[DFT (LDA)] BeO [F-43m], (110) surface, 5.4 Å film: calculated band gap E_g = 5.7 eV [experiment: bulk BeO (P63mc): band gap 10.6 eV]
[DFT-r2SCAN] RuPt5 [P4/mmm], (101) surface, 8.0 Å film: calculated band gap E_g = 0.0 eV
[mBJ] Li3BiO4 [Fmmm]: calculated band gap E_g = 2.2 eV
[HSE12s] Ta2NbRu2Cu [P4mm], (110) surface, 4.3 Å film: calculated band gap E_g = 0.0 eV
[DFT-HSE06] orthorhombic Co-Ga compound Co5Ga6 [Immm, orthorhombic], (001) face, 18.0 Å thick film: calculated band gap E_g = 0.0 eV
[DFT-PBEsol] Ta2W2O11 [R-3m]: calculated band gap E_g = 2.8 eV
[DFT-HSE06] NaFeGe2O6 [C2/c], (001) surface, 10.5 Å film (remark: not the ground state): calculated band gap E_g = 1.7 eV
[HSE03] monoclinic Au-Cu-Ni-Sn compound AuCu2NiSn2 [C2/m, monoclinic], (100) face, 19.5 Å thick film: calculated band gap E_g = 0.0 eV
[HSE12] orthorhombic calcium platinum silicide CaPtSi [Pnma, orthorhombic], (010) face, 4.3 Å thick film: calculated band gap E_g = 0.0 eV
[DFT-HSE06] hexagonal barium platinum oxide BaPtO3 [P63mc, hexagonal]: calculated band gap E_g = 3.8 eV
[DFT-HSE06] orthorhombic Ca2PN3 [Cmce, orthorhombic]: calculated band gap E_g = 3.9 eV
[DFT-HSE06] rhombohedral lanthanum iron tin oxide La2FeSnO6 [R-3, rhombohedral], (11-20) face, 8.7 Å thick film (remark: not the ground state; doubtful: the cell's symmetry or starting geometry may have kept it from a lower structure): calculated band gap E_g = 0.0 eV
[DFT-HSE06] BaAgSbSe3 [P21/m]: calculated band gap E_g = 1.4 eV
[GW (G0W0@PBEsol)] monoclinic Zn2Mg8S8TeSe [Cm, monoclinic]: calculated band gap E_g = 2.8 eV
[HSEsol] CrPd3Au [C2/c] (remark: not the ground state): calculated band gap E_g = 0.0 eV
[DFT-HSE06] monoclinic In-Ga-Sn compound In6GaSn2 [C2/m, monoclinic], (100) face, 18.6 Å thick film: calculated band gap E_g = 0.0 eV
[DFT (LDA)] monoclinic TiHfY4Ca2P8 [C2/m, monoclinic]: calculated band gap E_g = 0.0 eV
[r²SCAN+D4] trigonal Cd2MgSTe2 [P3m1, trigonal], (11-20) face, 8.8 Å thick film: calculated band gap E_g = 2.1 eV
[HISS] Ta-Mo compound Ta3Mo, slab model of the (100) surface, ~9 Å thick ({110} of the parent cubic lattice): calculated band gap E_g = 0.0 eV
[HSE12s] tetragonal YBa2O3F [P4/nmm, tetragonal], (100) face, 10.8 Å thick film: calculated band gap E_g = 3.6 eV
[DFT-r2SCAN] MgLa2Co2 [C2/m]: calculated band gap E_g = 0.0 eV
[DFT-HSE06] rhombohedral AlB3N4 [R3m, rhombohedral], (11-20) face, 5.4 Å thick film: calculated band gap E_g = 4.5 eV
[DFT-r2SCAN] tetragonal Rh-Cu compound RhCu [I41/amd, tetragonal], (110) face, 11.7 Å thick film: calculated band gap E_g = 0.0 eV
[HSEsol] tetragonal Pd-Cu-Ni-In compound Pd4CuNiIn6 [I4/mmm, tetragonal]: calculated band gap E_g = 0.0 eV